DFT results

According to r²SCAN, Hf3Zr3FeGa2 in P-62m has a d ln μ/d ln V of the magnetic moment μ of 5.20 and a bulk modulus of elasticity of 109 GPa.

At the r²SCAN level, BaSr2Au8Sn3 in C2/m shows a calculated band gap Eg of 0.00 eV.

At the r²SCAN level, CoNi9Ge2 in P4/mmm shows a resistivity × MFP, worst axis of 27.8 ×10⁻¹⁶ Ω m² and a spin polarization of the current of 40 %.

At the r²SCAN level, NbRhP2 in Pnma shows a bare Drude plasma energy of 3.44 eV, a smallest principal Drude plasma energy ħω_p of 2.73 eV, a lowest bulk plasmon energy of 21.19 eV, a solar absorptance of an opaque sample of 48 %, a T_lum (film thickness 10 nm) of 26 % and a width of the hyperbolic region of 0.00 eV.

According to r²SCAN, TaNi2Zn in Fm-3m has an ωp of 4.41 eV, a r.m.s. Fermi speed of 3.39 ×10⁵ m/s and a ρλ of 9.26 ×10⁻¹⁶ Ω m².

According to r²SCAN+U, NaPuSn2Cl8 in P-1 has a minimum tin–chlorine bond distance d_min of 2.56 Å, a minimum plutonium–chlorine bond distance d_min of 2.73 Å and a minimum sodium–chlorine bond distance d_min of 2.83 Å.

At the r²SCAN+rVV10 level, Cs3NpO2Cl4 in C2/c shows a C11 of 27.7 GPa, a C12 of 15.8 GPa, a C13 of 16.3 GPa, a C22 of 25.8 GPa, a C23 of 13.1 GPa and a C33 of 27.3 GPa.

According to r²SCAN, SrScPt2Ga2 in P-3m1 has a volume of 20.6 Å³/atom.